DFT results

crystal & space group & system & functional & remark & work function φ [eV] \\
\hline
HfCu4Zn4 & I4/mmm, No. 139 & (100) facet, film thickness 8.4 Å & PBEsol & - & 4.64 \\
YRuSi & Pnma, No. 62 & (010) facet, film thickness 8.6 Å & PBEsol & - & 3.75 \\
FePt8 & - & (100) slab, parent-cubic {110} orientation, thickness of about 8 Å, with replacement of the outermost platinum by copper & PBEsol & - & 4.77 \\
ordered Hf0.5Ti0.5B2 & I-4m2, No. 119 & (100) facet, film thickness 8.0 Å & HSE03 & - & 4.64 \\
VCoSi & P63mc, No. 186 & (11-20) facet, film thickness 7.7 Å & r2SCAN-L & - & 4.71 \\
Mg3La4Sc & - & (110) slab, with a thickness of about 11 Å & HSE06 & - & 2.90 \\
LaY5Al4 & P4/mmm, No. 123 & (110) facet, film thickness 5.0 Å & r2SCAN & - & 2.97 \\
TiRh8 & - & (110) slab, ≈11-Å-thick layer, film plane {100} in the underlying cubic frame & HISS & - & 4.75 \\
SrCaAuZn & Amm2, No. 38 & (010) facet, film thickness 4.3 Å & PBEsol & - & 2.62 \\
Zr4CuSe4S4 & F-43m, No. 216 & (001) facet, film thickness 15.6 Å & r2SCAN+SOC & - & 4.58 \\
Hf3C2 & R-3m & (11-20) surface, 9.8 Å film & PBEsol & - & 3.30 \\
Sc8Te & P-62m & (10-10) surface, 21.7 Å film & HSE06 & - & 3.40 \\
Hf2TiC2 & C2/m & (100) surface, 9.5 Å film & r2SCAN & - & 3.00 \\
CaPtZn3 & - & (110) slab, film thickness ca. 10 Å, Miller indices {112} referred to the underlying tetragonal lattice & PBEsol & - & 4.06 \\
Y5PtAu4 & P4/mmm, No. 123 & (101) facet, film thickness 10.4 Å & HSE06 & - & 3.53 \\
WRu4Al3 & I4/mmm, No. 139 & (100) facet, film thickness 10.6 Å & r2SCAN & - & 4.88 \\
Sc4Ru3Si & - & (110) slab, ≈9-Å-thick layer with the outermost Ru substituted by Os, indices in the ordered crystal's lattice basis & LDA & - & 4.47 \\
Ca4Sn2N & - & (001) slab, ≈7-Å-thick layer with the outermost Ca substituted by Cd, indices in the ordered crystal's lattice basis & LDA & - & 4.69 \\
FePd5 & - & (010) slab, around 11 angstroms thick, outermost palladium swapped out for copper & r2SCAN & - & 4.17 \\
Mg3AuZn2 & P4/mmm, No. 123 & (110) facet, film thickness 4.7 Å & r2SCAN & doubtful: the cells may differ in a second way, such as a distortion that only some of them made, so their differences needn't come from the stated change & 3.83 \\
Co3Pt4Cu & P4/mmm, No. 123 & (110) facet, film thickness 7.6 Å & HISS & doubtful: the cells may be in different spin or electronic states, so their differences needn't come from the stated change & 4.85 \\
TiNb2Ru3 & P4/mmm, No. 123 & (101) facet, film thickness 11.6 Å & rev-vdW-DF2 & - & 4.36 \\
Au5Sn2Sb2 & C2/m & (010) surface, 6.7 Å film & HSE06 & doubtful: the cells may differ in a second way, such as a distortion that only some of them made, so their differences needn't come from the stated change & 4.43 \\
Zr2VSe6 & - & ultrathin sheet & r2SCAN & - & 5.87 \\